Calculated properties

* orthorhombic Ca2YMn3O7 (Pmmm): PBE+U formation energy per atom -2.61 eV per atom
* orthorhombic KScSn2O6 (Amm2): DFT-PBEsol formation energy per atom -1.99 eV per atom
* tetragonal AgKBr2 (P4/mmm): PET-MAD-S 1.6 (machine-learned potential) formation energy per atom -1.17 eV per atom
* tetragonal LaPtSi (I41md): DFT-PBE formation energy per atom -1.11 eV per atom
* Li2OsFeN6 (R-3): r²SCAN+rVV10 (remark: doubtful: it includes the strain energy of another functional's geometry) formation energy per atom 0.70 eV per atom
* trigonal Al2B2N3Sb (P3m1): PBE+D3(BJ) formation energy per atom -0.53 eV per atom
* tetragonal Hf2Zr3O10 (I4/mmm): DFT-PBE formation energy per atom -3.42 eV per atom
* trigonal Ba3SeTe2 (P3m1), ordered, space group P3m1, 31% unlike pairs: PET-OMat-S (machine-learned potential) formation energy per atom -1.82 eV per atom